Calculations on NiCu3 in R-3m with r²SCAN yield a density of states within about 0.2 eV of the Fermi level of 0.488 states/eV per atom.
Calculations on Al2PN in P-4m2 with LDA (remark: doubtful) yield a density of states within about 0.2 eV of the Fermi level of 0.101 states/eV per atom.
With optB88-vdW, we obtain for Pt6SnSi2 in P-62m a density of states within about 0.2 eV of the Fermi level of 0.203 states/eV per atom.
Calculations on Cd3SeTe2 in P-3m1 with PBE+SOC yield a density of states within about 0.2 eV of the Fermi level of 0.336 states/eV per atom.
Calculations on ordered Cd0.5Zn0.5O in P4mm (on the lattice of CdSnO2) with vdW-DF-C09 (remark: doubtful: it relaxed to a cell whose proportions differ from the given one's by over 8%) yield a density of states within about 0.2 eV of the Fermi level of 0.141 states/eV per atom.
Calculations on delta-titanium hydride (+1.2% uniaxial strain along [111]) with GGA-PBEsol yield a density of states within about 0.2 eV of the Fermi level of 0.544 states/eV per atom, a mean Fermi velocity of 1.893 10⁵ m/s, an energy relative to the unstrained cell of -0.268 meV/atom and a uniaxial stress, positive in tension of -0.433 GPa.
With GGA-PBEsol, we obtain for NiAs-type nickel(II) telluride (-0.5% biaxial strain in the (0001) plane) a density of states within about 0.2 eV of the Fermi level of 0.592 states/eV per atom, an energy relative to the unstrained cell of 0.596 meV/atom and a mean in-plane stress, positive in tension of -1.034 GPa.
With r²SCAN, we obtain for MoCu in R-3m a density of states within about 0.2 eV of the Fermi level of 0.679 states/eV per atom and a mean Fermi velocity of 6.152 10⁵ m/s.
Calculations on LaBiTi2O6 in P4/mmm (at 8 GPa) with LAK yield a density of states within about 0.2 eV of the Fermi level of 0.615 states/eV per atom.
With GGA-PBEsol, we obtain for Zr2TiPdSi4 in Pm a density of states within about 0.2 eV of the Fermi level of 0.594 states/eV per atom.
Calculations on bismuth-I with GGA-PBEsol yield a density of states within about 0.2 eV of the Fermi level of 0.114 states/eV per atom and an energy relative to the Cmce structure of -37.64 meV/atom.
Calculations on antifluorite Mg2Sn in Fm-3m with MS2 (remark: doubtful) yield a density of states within about 0.2 eV of the Fermi level of 0.076 states/eV per atom.
Calculations on Bi3Se4 in R-3m (+1.6% uniaxial strain along [11-20]) with revPBE+D3(BJ) yield a density of states within about 0.2 eV of the Fermi level of 0.380 states/eV per atom.
Calculations on InBSeF4 in F-43m with LAK (remark: doubtful) yield a density of states within about 0.2 eV of the Fermi level of 0.051 states/eV per atom.
With r2SCAN+rVV10, we obtain for ordered PtTiGe0.5Si1.5 in Pm a density of states within about 0.2 eV of the Fermi level of 0.563 states/eV per atom.
Calculations on Cu2AuBi in F-43m with GGA-PBEsol yield a density of states within about 0.2 eV of the Fermi level of 0.471 states/eV per atom and a mean Fermi velocity of 7.252 10⁵ m/s.
Calculations on TiPdGe in P-62m (-3% biaxial strain in the (0001) plane, other dimensions held) with GGA-PBEsol yield a density of states within about 0.2 eV of the Fermi level of 0.498 states/eV per atom, an energy relative to the unstrained cell of 35.58 meV/atom and a mean in-plane stress, positive in tension of -13.42 GPa.
Calculations on Ge7C in P3m1 with GGA-PBE yield a density of states within about 0.2 eV of the Fermi level of 0.072 states/eV per atom.
Calculations on TiNbCo4 in F-43m with LDA yield a density of states within about 0.2 eV of the Fermi level of 1.452 states/eV per atom.
Calculations on ordered Ba0.5Ca0.5MnO3 in Fm-3m with GGA-PBE (remark: not the ground state; doubtful) yield a density of states within about 0.2 eV of the Fermi level of 0.301 states/eV per atom and a spin polarisation near the Fermi level of 92.02 %.
Calculations on ZnGeSe2 in R-3m with SCAN yield a density of states within about 0.2 eV of the Fermi level of 0.117 states/eV per atom.
Calculations on LaFePtGe2 in I-4m2 (+3% biaxial strain in the (001) plane) with GGA-PBE yield a density of states within about 0.2 eV of the Fermi level of 0.756 states/eV per atom, a spin polarisation near the Fermi level of -35.43 %, a largest spin moment on one atom of 2.270 μB, an energy relative to the unstrained cell of 13.97 meV/atom and a mean in-plane stress, positive in tension of 4.161 GPa.
Calculations on TiNbRu4Al2 in R-3m with GGA-PBE yield a density of states within about 0.2 eV of the Fermi level of 0.563 states/eV per atom, a shear modulus (Hill average) of 101.8 GPa, a Young's modulus (Hill average) of 264.6 GPa, an elastic constant C11 of 355.1 GPa, an elastic constant C12 of 152.0 GPa and an elastic constant C13 of 151.3 GPa.
With vdW-DF, we obtain for SnMoTe4 in P2/m a density of states within about 0.2 eV of the Fermi level of 0.713 states/eV per atom.